Calculated properties

At the DFT (r2SCAN) level, Pt substituting for Co in IrRhCoCu (P3m1) (1 in 9) (remark: doubtful: it includes the strain energy of another functional's geometry) shows a substitution energy E_sub of 0.21 eV.
At the hybrid DFT (HSE06) level, a Ba-for-Sr substitution in strontium ruthenium cobalt arsenide SrRuCoAs₂ (I4̄m2, no. 119) (1 in every 5 substituted) shows a substitution energy E_sub of -0.04 eV.